First-principles data

gas-phase dissociative ionization e⁻ + CH2=C=O → CHCO + H⁺ + 2 e⁻, parent molecule: ketene
functional: PBE0-D3(BJ)//ωB97X-D3(BJ)
0 K thermochemical threshold energy: 18.03 eV

electron-impact ion-pair formation from gas-phase GeF3I giving I⁺ and GeF3⁻
functional: ωB97M-V//ωB97X-D3(BJ)
remark: not checked against measurements
0 K thermochemical threshold energy: 9.14 eV

gas-phase dissociative electron attachment e⁻ + Ga(MeCp)Me → Ga(MeCp) + CH3⁻
functional: B2GP-PLYP-D3(BJ)//ωB97X-D3(BJ)
remark: not checked against measurements
0 K thermochemical threshold energy: 0.32 eV

gas-phase ion-pair formation e⁻ + iPrCpH → C8H11⁺ (SMILES C[C](C)C1=CC=CC1) + H⁻ + e⁻, parent molecule: 1-isopropylcyclopentadiene
functional: ωB97M-V//ωB97X-D3(BJ)
remark: not checked against measurements
0 K thermochemical threshold energy: 8.79 eV

SiH3O⁻ formation from gaseous SiH(OSiH3) by electron-induced ion-pair dissociation, leaving SiH⁺
functional: PBE0-D3(BJ)//ωB97X-D3(BJ)
remark: not checked against measurements
0 K thermochemical threshold energy: 10.10 eV

H⁻ + Se channel in DEA to gaseous SeH
functional: PBE0-D3(BJ)//ωB97X-D3(BJ)
remark: not checked against measurements
0 K thermochemical threshold energy: 2.59 eV

gas-phase dissociative ionization e⁻ + MoOCl(OtBu) → MoCl(OtBu)⁺ + O + 2 e⁻
functional: PBE0-D3(BJ)//ωB97X-D3(BJ)
remark: not checked against measurements
0 K thermochemical threshold energy: 13.63 eV

the gas-phase dissociative ionization e⁻ + AlMe(OMe) → Al(OMe) + CH3⁺ + 2 e⁻
functional: PBE0-D3(BJ)//ωB97X-D3(BJ)
remark: not checked against measurements
0 K thermochemical threshold energy: 11.46 eV

the gas-phase dissociative ionization e⁻ + Nb(OEt)2 → Nb(OEt) + OEt⁺ (rearranged) + 2 e⁻
functional: r²SCAN-D4//ωB97X-D3(BJ)
remark: not checked against measurements
0 K thermochemical threshold energy: 11.35 eV

dissociative attachment of a free electron to InClBr (gas phase, products InBr⁻ and Cl)
functional: B2GP-PLYP-D3(BJ)//ωB97X-D3(BJ)
remark: not checked against measurements
0 K thermochemical threshold energy: 1.32 eV

gas-phase EI fragmentation pathway H3PO3 + e⁻ → PO(OH)2 + H⁺ + 2e⁻, parent molecule: phosphonic acid
functional: CCSD(T)//ωB97X-D3(BJ)
remark: not checked against measurements
0 K thermochemical threshold energy: 17.58 eV

gas-phase ion-pair formation e⁻ + Se(OEt)2 → Se(OEt)⁻ + OEt⁺ (rearranged) + e⁻
functional: B2GP-PLYP-D3(BJ)//ωB97X-D3(BJ)
remark: not checked against measurements
0 K thermochemical threshold energy: 6.90 eV

the gas-phase dissociative electron attachment e⁻ + Ta(O)Me2 → Ta(O)Me⁻ + CH3
functional: ωB97M-V//ωB97X-D3(BJ)
remark: not checked against measurements
0 K thermochemical threshold energy: 2.13 eV

the gas-phase dissociative ionization e⁻ + GaH2Ph → GaH2 + Ph⁺ + 2 e⁻
functional: PBE0-D3(BJ)//ωB97X-D3(BJ)
remark: not checked against measurements
0 K thermochemical threshold energy: 11.84 eV

electron-induced ion-pair dissociation of gaseous InCl2(NSi2H6) into the InCl2⁻ anion and a rearranged NSi2H6⁺ cation
functional: PBE0-D3(BJ)//ωB97X-D3(BJ)
remark: not checked against measurements
0 K thermochemical threshold energy: 5.70 eV

gas-phase ion-pair formation e⁻ + GeCl2(NMe3) → GeCl(NMe3)⁺ + Cl⁻ + e⁻
functional: B2GP-PLYP-D3(BJ)//ωB97X-D3(BJ)
remark: not checked against measurements
0 K thermochemical threshold energy: 6.56 eV

gas-phase dissociative ionization e⁻ + MoCp2H2 → MoCpH2⁺ (rearranged) + Cp + 2 e⁻
functional: B2GP-PLYP-D3(BJ)//ωB97X-D3(BJ)
remark: not checked against measurements
0 K thermochemical threshold energy: 12.04 eV

gas-phase dissociative electron attachment e⁻ + VMe2 → VMe + CH3⁻
functional: B2GP-PLYP-D3(BJ)//ωB97X-D3(BJ)
remark: not checked against measurements
0 K thermochemical threshold energy: 2.44 eV

the gas-phase dissociative electron attachment e⁻ + HCS → CS⁻ + H
functional: r²SCAN-D4//ωB97X-D3(BJ)
remark: not checked against measurements
0 K thermochemical threshold energy: 2.10 eV

the gas-phase dissociative electron attachment e⁻ + SiHMe2Cl → SiHMeCl + CH3⁻
functional: B2GP-PLYP-D3(BJ)//ωB97X-D3(BJ)
remark: not checked against measurements
0 K thermochemical threshold energy: 3.90 eV

gas-phase dissociative ionization e⁻ + In(OiPr)3 → In(OiPr)2 + OiPr⁺ (rearranged) + 2 e⁻
functional: r²SCAN-D4//ωB97X-D3(BJ)
remark: not checked against measurements
0 K thermochemical threshold energy: 8.51 eV

gas-phase ion-pair formation e⁻ + PH2(OMe) → PH(OMe)⁺ + H⁻ + e⁻
functional: CCSD(T)//ωB97X-D3(BJ)
remark: not checked against measurements
0 K thermochemical threshold energy: 10.41 eV

the gas-phase ion-pair formation e⁻ + YCl3(AsH3) → YCl2(AsH3)⁺ + Cl⁻ + e⁻
functional: B2GP-PLYP-D3(BJ)//ωB97X-D3(BJ)
remark: not checked against measurements
0 K thermochemical threshold energy: 7.82 eV

gas-phase dissociative electron attachment e⁻ + Ir(NMe2)2 → Ir(NMe2)⁻ + NMe2
functional: r²SCAN-D4//ωB97X-D3(BJ)
remark: not checked against measurements
0 K thermochemical threshold energy: 2.54 eV